Computed values

A sulfur dopant on an oxygen site in zincite (ZnO) (charge +1, spin 1/2, about C1 symmetry, nucleus: Zn with 3 O at 1.93 to 1.94 Å and 1 S at 2.28 Å, 2.28 Å from the atom with the most spin, the higher in isotropic coupling's size of 2 such) was studied in r2SCAN on HSE06 geometries (remark: this charge is never the stable one; not fully relaxed; probably depends on the cell's size; sensitive to the k-mesh), where its quadrupole coupling eQVzz/h of ⁶⁷Zn equals 18.9 MHz and its net spin on the atom (in its Voronoi cell) equals 0.016 electrons.